First-principles data

1. Au2 Gd1 Sn1 (Fm$\bar{3}$m, #225): r2SCAN meta-GGA formation energy -0.7 eV/atom
2. Ba1 F4 Mg1 (Cmc2$_1$, #36): r2SCAN meta-GGA electronic part of the relative permittivity (ε$_{el}$) 2.23, lowest zone-center optical phonon frequency 55 cm-1, ω$_{max}$(Γ) with LO–TO splitting 569 cm-1
3. Al2 Na2 O7 Ti2 (P1, #1): r2SCAN+U average volume per atom 12 Å³ per atom
4. In2 Li1 Mn6 Sn4 (Amm2, #38): r2SCAN meta-GGA crystal density 6.97 g cm⁻³, cohesive energy 3.07 eV/atom, Fermi-level density of states 0.454 per eV per atom
5. Ba1 Fe2 N4 Sr2 (Immm, #71): r2SCAN meta-GGA average volume per atom 19 Å³ per atom
6. Co1 O6 Ru1 Sr2 (C2/m, #12): r2SCAN+U net spin moment 0.0 μB per atom
7. Ge2 Li1 Na7 O8 (P1, #1), element: Na: r2SCAN meta-GGA binding energy of the most weakly bound Na atom 4.17 eV, extraction voltage of the most weakly bound Na atom 4.17 V, effective volume of the most weakly bound Na atom -5.6 Å3, change in total magnetization of the cell upon extraction of one sodium atom 1 Bohr magnetons
8. Ba1 Cl6 Cs2 Sr1 (P2$_1$/c, #14), NM calculation: r2SCAN meta-GGA formation energy -2.6 eV/atom
9. scheelite-type KReO$_4$: a fit to the RPA's screening (on r2SCAN's bands) inverse screening length 1.36 Å⁻¹
10. Cu1 F6 Li1 Mg1 (P$\bar{3}$1c, #163): r2SCAN meta-GGA crystal density 3.86 g cm⁻³, energy relative to competing phases 28 meV/atom, cohesive energy 4.09 eV/atom
11. Sc2Al (P-62c): r2SCAN meta-GGA K 72 GPa, shear modulus G 45 GPa, Young's modulus E 113 GPa
12. cubic perovskite SrGeO$_3$: DD-r2SCANH with spin-orbit coupling E$_g$^dir − E$_g$ (DD-r2SCANH) 0.69 eV
13. N2 P1 (Pa$\bar{3}$, #205): DFT (PBE) formation energy 0.8 eV/atom
14. K3Cu3AlF12 (R-3m): r2SCAN+rVV10 (remark: the magnetic order is undecided) net spin moment 0.1 μB per atom
15. HfZr2Te3S2 (R-3m): r2SCAN meta-GGA crystal density 6.30 g cm⁻³, energy relative to competing phases 45 meV/atom, cohesive energy 5.15 eV/atom, Fermi-level density of states 0.22 per eV per atom
16. Ba2 Ge3 Ni1 (P$\bar{6}$2m, #189): r2SCAN meta-GGA crystal density 5.84 g cm⁻³, energy relative to competing phases 75 meV/atom, cohesive energy 3.94 eV/atom, Fermi-level density of states 0.30 per eV per atom
17. Cu3 S4 Ta1 (I$\bar{4}$2m, #121): r2SCAN meta-GGA crystal density 5.55 g cm⁻³, energy relative to competing phases 59 meV/atom, cohesive energy 4.59 eV/atom
18. Ge1 In1 Li1 Se4 (I$\bar{4}$, #82): r2SCAN+rVV10 net spin moment 0.0 μB per atom
19. Cs2 Cu1 Ni1 O4 (P4$_2$/m, #84): r2SCAN+U formation energy -1.0 eV/atom
20. Co1 F6 Fr2 Rb1 (Fm$\bar{3}$m, #225): r2SCAN+U F$_2$ release energy 5.36 eV per molecule, weight fraction released as F$_2$ in the first step 2.7 %
21. Ba1 Hf1 Lu2 O6 (P2$_1$, #4): HSE06 hybrid DFT net spin moment 0.0 μB per atom
22. In1 Pb1 Rb1 (P4/nmm, #129): r2SCAN meta-GGA average volume per atom 37 Å³ per atom
23. Ca1 O3 V1 (Imma, #74): r2SCAN meta-GGA crystal density 4.32 g cm⁻³, energy relative to competing phases 7 meV/atom, cohesive energy 6.07 eV/atom, Fermi-level density of states 0.29 per eV per atom [expt.: Ca1 O3 V1 (perovskite type, Pnma): density = 4.291 g/cm³ (X-ray cell volume)]
24. Ag4 In1 Sr1 (P$\bar{6}$2m, #189), NM calculation: r2SCAN meta-GGA computed E$_{gap}$ 0.0 eV